DFT results

We ran r2SCAN+rVV10 on polar orthorhombic (Pca21) HfO2 with C on 3.12% of the anion sites and compensating vacancies on 3.12% of the O sites (stress-free, Hf32C2O60 cell) and found that its εr^S (static, mean) is 22.5, its εa at fixed strain (static, long axis) is 19.6, its strain-clamped static dielectric constant εbb is 24.1 and its static dielectric constant along the polar c axis at fixed strain is 23.8.